Computed values

Formula, System, Functional, Remark, Result
bare Cu(111), "HfCl4 adsorbed on a full inhibitor layer of pinacolborane (bound by HBpin → BC6H12O2* + ½ H2; 2.7 per nm²), less one molecule per cell,, 1.48 nm² cell", optB88-vdW//r2SCAN+rVV10, "not checked against measurements; the inhibitors move aside, over an unknown barrier", molecular adsorption energy (negative if bound) -1.31 eV
pristine TiN(100), "HfCl4 adsorbed on a full inhibitor layer of aniline (bound by aniline → C6H6N* + ½ H2; 4.5 per nm²), less one molecule per cell,, supercell area of 1.78 nm²", transition-state theory on optB88-vdW//r2SCAN+rVV10, not checked against measurements; with estimated vibrations, log10 k_des (k_des in s⁻¹) for desorption of the intact molecule at 150 °C 9.9; log10 k_des (k_des in s⁻¹) for desorption of the intact molecule at 250 °C 11.5; log10 k_des (k_des in s⁻¹) for desorption of the intact molecule at 350 °C 12.5
amorphous Al2O3 with 7.2 OH per 100 Å² of surface, "reaction C6H15Si* + H2 → C6H16Si + H* at a full inhibitor layer of butyl(dimethylamino)dimethylsilane (bound by SiMe2(nBu)(NMe2) + H* → SiC6H15* + C2H7N; 2.7 per nm²), surface cell area 1.11 nm², p = 10 Pa", transition-state theory on rev-vdW-DF2//r2SCAN+rVV10, r2SCAN+rVV10 missed its lab check on layers' densities and losses; one patch of a glass that a learned potential made; the slab has a lower form; with estimated vibrations, "log10(net TOF / s⁻¹) at 150 °C, without competing reactions -24.5; log10(net TOF / s⁻¹) at 250 °C, without competing reactions -19.4; log10(net TOF / s⁻¹) at 350 °C, without competing reactions -15.9; log10(net TOF / s⁻¹) at 450 °C, without competing reactions -13.4"
bare W(110) slab, "tetrakis(dimethylamido)hafnium adsorbed on a full inhibitor layer of FC6H4NH2 (bound by FC6H4NH2 → C6H5NF* + ½ H2; 2.7 per nm²), less one molecule per cell,, supercell area of 1.48 nm²", rev-vdW-DF2//r2SCAN+rVV10, not checked against measurements, molecular adsorption energy (negative if bound) -0.88 eV
fluorine-functionalized amorphous HfO2 at a coverage of 6.7 F/nm², "Mo(CO)6 adsorbed, supercell area of 1.19 nm²", r2SCAN+rVV10, includes a rearrangement of the surface; one patch of a glass that a learned potential made; the slab has a lower form, minimum interatomic distance between O of the adsorbed molecule and Hf of the substrate surface 2.38 Å; Bader charge of the adsorbate 0.05 e
pristine NiAl(110), "reaction MoF6 → MoF5* + F*, supercell area of 0.92 nm²", rev-vdW-DF2//r2SCAN+rVV10, r2SCAN+rVV10 missed its lab check on barriers; a higher saddle may lie on the way; a lower path may exist; other bonds change too; the adsorbed molecule has a nearly broken bond, reaction barrier from the adsorbed state 0.04 eV
bare Ru(0001), "reaction AlH3(NMe3) → AlH2(NMe3)* + H* (AlH3(NMe3) = trihydrido(trimethylamine)aluminium) at a full inhibitor layer of butanethiol (bound by BuSH → C4H9S* + ½ H2; 5.7 per nm²), 1.57 nm² cell", rev-vdW-DF2//r2SCAN+rVV10, "not checked against measurements; from a constrained structure, not a true saddle; other bonds change too; the inhibitors move aside, over an unknown barrier; the top may be a constrained point on the way into the layer", "transition-state energy referenced to the reactants at infinite separation 2.23 eV; TS energy on the inhibited surface relative to that on the uninhibited surface, each at its best site 6.21 eV"
bare Mo(110) slab, "reaction Mo(MeCp)(CO)2(NO) → O* + C8H7MoNO2* (Mo(MeCp)(CO)2(NO) = dicarbonyl(methylcyclopentadienyl)(nitrosyl)molybdenum) at a full inhibitor layer of aniline (bound by aniline → C6H6N* + ½ H2; 2.6 per nm²), surface cell area 1.54 nm², p = 10 Pa", transition-state theory on rev-vdW-DF2//r2SCAN+rVV10, "not checked against measurements; other bonds change too; the inhibitors move aside, over an unknown barrier; with estimated vibrations", "k_B T² d ln k/dT for the reaction from the adsorbed state at 250 °C 0.47 eV; log10 of the forward rate constant from the adsorbed state (s⁻¹) at 250 °C 5.1; log10 of the forward rate per site in s⁻¹ at 250 °C, ignoring the reverse reaction -3.7"
amorphous SiO2 with 4.1 OH per 100 Å² of surface, "reaction O-[C10H23Si]* + Ru(EtCp)2 → O-Ru(EtCp)* + [C10H23Si]EtCp (Ru(EtCp)2 = bis(ethylcyclopentadienyl)ruthenium) at a full inhibitor layer of (dimethylamino)dimethyl(octyl)silane (bound by SiMe2(nOct)(NMe2) + H* → SiC10H23* + C2H7N; 2.8 per nm²), surface cell area 1.45 nm², p = 10 Pa", transition-state theory on optB88-vdW//r2SCAN+rVV10, "not checked against measurements; a structure isn't fully relaxed; from a constrained structure, not a true saddle; one patch of a glass that a learned potential made; the final products' energy is unknown; the slab has a lower form; with estimated vibrations", "log10(net TOF / s⁻¹) at 150 °C, without competing reactions -55.9; log10(net TOF / s⁻¹) at 250 °C, without competing reactions -44.5; log10(net TOF / s⁻¹) at 350 °C, without competing reactions -37.8"
bare Rh(111) slab, "reaction [C5H14NSi]* + HfCl4 → Cl* + [C5H14NSi]HfCl3* at a full inhibitor layer of (dimethylamino)trimethylsilane (bound by SiMe3(NMe2) → SiC5H14N* + ½ H2; 2.0 per nm²), supercell area of 0.99 nm²", r2SCAN+rVV10, r2SCAN+rVV10's magnetism here may be an artefact, Bader net atomic charge of the reacting Rh at the saddle point -0.06 e; Bader net atomic charge of the reacting N at the saddle point -1.45 e; Bader net atomic charge of the reacting Hf at the saddle point 2.39 e; Bader net atomic charge of the reacting Cl at the saddle point -0.59 e
amorphous Si3N4 with surface densities of 4.3 NH2 and 4.3 NH per nm², "reaction N-H* + HfCl4 → N-HfCl3* + HCl at a full inhibitor layer of (3-aminopropyl)triethoxysilane (bound by APTES → SiC9H22NO3* + H*; 1.7 per nm²), less one molecule per cell,, supercell area of 1.16 nm²", r2SCAN+rVV10, not checked against measurements; an unconfirmed saddle; its edge-sharing tetrahedra may be unusually reactive; one patch of a glass that a learned potential made; the slab has a lower form, "transition-state energy referenced to the reactants at infinite separation -1.61 eV; reaction barrier from the adsorbed state 0.75 eV; TS energy on the inhibited surface relative to that on the uninhibited surface, each at its best site -0.32 eV"
"amorphous WO3 slab with a surface OH density of 4.1 per nm², modeling the native oxide on tungsten", "reaction O-H* + Mo(PhEt)2 → O-Mo(PhEt)(PhEt·H)* (Mo(PhEt)2 = bis(ethylbenzene)molybdenum), supercell area of 1.46 nm²", optB88-vdW//r2SCAN+rVV10, r2SCAN+rVV10 missed its lab check on barriers; a lower path may exist; a spin crossing wasn't calculated; one patch of a glass that a learned potential made; the path was followed in a higher electronic state, transition-state energy referenced to the reactants at infinite separation -0.90 eV
bare Ta(110), "reaction Ru(EtCp)2 → C14H17Ru* + H* (by C-H scission; Ru(EtCp)2 = bis(ethylcyclopentadienyl)ruthenium), 1.23 nm² cell, gas at 10 Pa", transition-state theory on rev-vdW-DF2//r2SCAN+rVV10, this method missed its lab check on sticking probabilities; with estimated vibrations, base-10 logarithm of the reverse rate coefficient in s⁻¹ at 250 °C 3.5; log10 of the reactive sticking probability at 250 °C 0.0
"Si(100)-(2×1), with one H on each dimer atom", "H2O adsorbed on a full inhibitor layer of butylphosphonic acid (bound by BuPO3H2 + H* → PC4H10O3* + H2; 5.1 per nm²), 1.18 nm² cell, gas at 10 Pa", transition-state theory on rev-vdW-DF2//r2SCAN+rVV10, r2SCAN+rVV10 missed its lab check on layers' densities and losses, "log₁₀ of the equilibrium fractional surface coverage of the undissociated molecule at 250 °C, reactions excluded -8.9"
"wz-CoO(0001) with 5.7 bridging OH nm⁻², as a model of the native oxide on cobalt", "reaction [C2H5O]* + Hf(NMe2)4 → NMe2* + [C2H5O]Hf(NMe2)3 (Hf(NMe2)4 = tetrakis(dimethylamido)hafnium) at a full inhibitor layer of ethanol (bound by EtOH + OH* → C2H5O* + H2O; 5.7 per nm²), surface cell area 1.40 nm², p = 10 Pa", transition-state theory on optB88-vdW//r2SCAN+rVV10, not checked against measurements; an unconfirmed saddle; other bonds change too; this method nearly closes the oxide's gap; with estimated vibrations, base-10 logarithm of the reverse rate coefficient in s⁻¹ at 250 °C -5.8
bare Pt(111) slab, "tricarbonyl(trimethylenemethane)ruthenium adsorbed on a full inhibitor layer of butylphosphonic acid (bound by BuPO3H2 → PC4H10O3* + ½ H2; 4.8 per nm²), less one molecule per cell,, supercell area of 1.67 nm²", rev-vdW-DF2//r2SCAN+rVV10, not checked against measurements; the reference layer relaxed to a lower form, molecular adsorption energy (negative if bound) -0.63 eV
amorphous Ta2O5 with 4.7 OH per nm², "dicarbonyl(methylcyclopentadienyl)(nitrosyl)molybdenum adsorbed, 1.27 nm² cell", transition-state theory on optB88-vdW//r2SCAN+rVV10, not checked against measurements; one patch of a glass that a learned potential made; the slab has a lower form, Arrhenius activation energy of molecular desorption at 250 °C 1.33 eV; log10 k_des (k_des in s⁻¹) for desorption of the intact molecule at 150 °C 3.1; log10 k_des (k_des in s⁻¹) for desorption of the intact molecule at 250 °C 6.2; log10 k_des (k_des in s⁻¹) for desorption of the intact molecule at 350 °C 8.2; log10 k_des (k_des in s⁻¹) for desorption of the intact molecule at 450 °C 9.7
"bare Cu(111) versus 4H-SiC(0001), with one H on each top Si atom", "initial uptake of methoxo(methyl)bis(methylcyclopentadienyl)hafnium with no inhibitor, precursor partial pressure 10 Pa", transition-state theory on r2SCAN+rVV10 (no better than guessing on published processes), "this method missed its lab check on sticking probabilities; first steps on ideal surfaces, not a film's selectivity; the limits are for a further step that takes 1 s or no time; this approach missed its lab check on selectivity; uptake on Cu(111) may be too high; uptake on H-terminated SiC may be too low", lower bound of the common logarithm of the ratio of the uptake rate on Cu(111) to that on H-terminated SiC at 150 °C 23.5; lower bound of the common logarithm of the ratio of the uptake rate on Cu(111) to that on H-terminated SiC at 250 °C 18.5; lower bound of the common logarithm of the ratio of the uptake rate on Cu(111) to that on H-terminated SiC at 350 °C 15.4; upper limit of log₁₀ of R(Cu(111))/R(H-passivated SiC) at T = 150 °C 28.6; upper limit of log₁₀ of R(Cu(111))/R(H-passivated SiC) at T = 250 °C 23.6; upper limit of log₁₀ of R(Cu(111))/R(H-passivated SiC) at T = 350 °C 19.7